We ran rVV10 on Sn2Se3 (R-3m) and found that its lowest q = 0 optical phonon frequency ν_opt (minus sign if imaginary) is 43.55 cm⁻¹.
When Ag1 Ca2 Ir1 N1 (P4/mmm) is calculated with r²SCAN, the DOS near EF (about ±0.4 eV) is 0.368 states/eV per atom and the maximum zone-centre phonon frequency ω_max of the modelled cell is 901.7 cm⁻¹.
We ran GGA-PBEsol on Al2 Au1 Nb1 (P4/mmm) and found that its C13 is 126.7 GPa, its C33 is 185.5 GPa, its C44 is 56.17 GPa, its Drude plasma energy ħω_p averaged over directions is 4.826 eV, its unscreened plasma energy in the basal plane is 4.536 eV and its ωp ∥ c is 5.357 eV.
We ran PBEsol0 on ordered Cd0.4Hg0.4Zn0.2S (I-4m2) and found that its theoretical Eg (direct) is 2.087 eV, its VRH shear modulus G is 20.83 GPa, its VRH Young's modulus is 56.81 GPa, its C11 is 103.4 GPa, its C12 is 42.19 GPa and its C13 is 61.70 GPa.
We ran GW (G0W0@r²SCAN) on Ga2 Hg1 S2 Se2 (C2) (at 1 GPa) and found that its theoretical Eg (direct) is 2.427 eV.
We ran HISS+SOC on Ag1 Al6 La1 (P4/mmm) and found that its DOS near EF (about ±0.2 eV) is 0.188 states/eV per atom.
We ran HISS on Al1 La2 Mg1 (P4/mmm) and found that its volume is 29.7 Å^3/atom.
When SrNb2Se6 (C2/m) is calculated with SevenNet-0 (machine-learned potential), the volume is 30.1 Å^3/atom.
When MgHgO2 (R-3m) (at 4 GPa) is calculated with GGA-PBEsol, the volume is 12.8 Å^3/atom.
When CaMg3AsSe2Cl (Immm) is calculated with PBE0, the shear sound speed (polycrystalline) is 3.019 km/s and the ΘD (elastic) is 353.7 K.
When Co4 Fe1 Mn1 (P6/mmm) (-2.4% uniaxial strain along [0001]) is calculated with OFR2 (remark: doubtful), the net magnetic moment μ is 0.68 μ_B/atom.
When ZrTiPbN2 (Cmcm) is calculated with r²SCAN (remark: without LO-TO splitting), the highest phonon wavenumber at q = 0 (without LO–TO splitting) is 822 cm⁻¹.
We ran PET-OMat-S (machine-learned potential) on Er2 Sb1 Se1 (R-3m) and found that its lowest q = 0 optical phonon frequency ν_opt (minus sign if imaginary) is 85.35 cm⁻¹.
We ran SevenNet-l3i5 (machine-learned potential) on B2 Ca1 Cu3 (P6/mmm) and found that its VRH shear modulus G is 57.81 GPa, its VRH Young's modulus is 154.9 GPa, its C11 is 222.0 GPa, its C12 is 97.74 GPa, its C13 is 143.4 GPa and its C33 is 258.0 GPa.
When half-Heusler TiPtGe is calculated with PET-OMat-S (machine-learned potential), the volume is 17.9 Å^3/atom.
We ran HSEsol on As2 Cd3 O8 (P-1) and found that its theoretical energy band gap is 3.40 eV.
We ran GGA-PBEsol on SrYGa4 (I-4m2) (remark: without LO-TO splitting) and found that its highest phonon wavenumber at q = 0 (without LO–TO splitting) is 253 cm⁻¹.
We ran optPBE-vdW on As2 K2 Pt1 (Cmcm) and found that its formation energy is -0.53 eV per atom.
When Ga1 Nb1 Zn2 (P4/mmm) (-2.25% uniaxial strain along [100], other dimensions held) is calculated with r²SCAN, the lowest q = 0 optical phonon frequency ν_opt (minus sign if imaginary) is 151.2 cm⁻¹.
We ran HSE on ordered Cs0.5Na0.5ZnP (P4mm) (remark: without LO-TO splitting) and found that its highest phonon wavenumber at q = 0 (without LO–TO splitting) is 300 cm⁻¹.
We ran r²SCAN on Ag1 In1 Se3 Zn1 (Cm) and found that its formation energy is -0.62 eV per atom.
We ran optB86b-vdW on Au1 C4 K3 N4 (R3c) (remark: doubtful: it includes the strain energy of another functional's geometry) and found that its formation energy is -0.23 eV per atom.
We ran GGA-PBEsol on Pd1 V1 (Pmma) (-0.75% uniaxial strain along [100]) and found that its d_max from Pd to its first coordination shell is 2.762 Å and its mean transverse normal strain is 0.230 %.
When B1 In1 N2 (P-4m2) is calculated with r²SCAN, the lattice constant a is 2.934 Å, the cell length c is 4.660 Å, the crystal density is 6.361 g/cm³, the average nearest-neighbor distance ⟨dNN⟩ is 1.784 Å, the distance from boron to the closest atom in its first coordination shell is 1.675 Å and the d_max from B to its first coordination shell is 1.675 Å.